Formula  Symmetry  Functional  Remark  Energy of formation [eV/atom]  experimental value
monoclinic WMo₂VS₈  Pm  SevenNet-l3i5 (machine-learned potential)  doubtful: it includes the strain energy of another functional's geometry  -0.69  -
tetragonal Sr₂MgReS₆  I4/m  r2SCAN  -  -1.28  -
tetragonal gallium antimonide  P4/nmm  PET-OMAD-S (machine-learned potential)  doubtful: it includes the strain energy of another functional's geometry  0.13  GaSb (F-43m): formation enthalpy -41.86 kJ/mol (298 K)
V3Co3AsP  C2  PBE  -  -0.40  -
hexagonal Ag₂InAlO₄  P6̄m2  MACE-MPA-0+D3(BJ) (machine-learned potential)  -  -1.59  -
trigonal Ga₂AlAs₃  P3m1  PBE  -  -0.39  -
Sc2InGaO6  R3  r2SCAN  -  -2.88  -
tetragonal niobium arsenide  I4₁md  PBEsol  -  -0.75  -
BaSrF4  P4/mmm  PBEsol  doubtful: it includes the strain energy of another functional's geometry  -3.89  -
orthorhombic Pb₂SSe  Pmm2  PBE  -  -0.55  -
monoclinic AgCu₅Sn₂  Pm  LDA  -  0.02  -
hexagonal tungsten carbide  -  PBE  -  -0.22  formation enthalpy -41 kJ/mol (simple hexagonal metal sublattice, 298 K)
CsCl-type LaAg  -  MS2  doubtful: it includes the strain energy of another functional's geometry  -0.22  -
hexagonal Mg₄As₂Te  P6̄m2  revPBE+D3(BJ)  -  -0.31  -
tetragonal Mn₆SnGeC₂  P4/mmm  LDA  doubtful: it includes the strain energy of another functional's geometry  -0.10  -
trigonal Co₆Pd  P3̄m1  PET-OMat-S (machine-learned potential)  -  0.05  -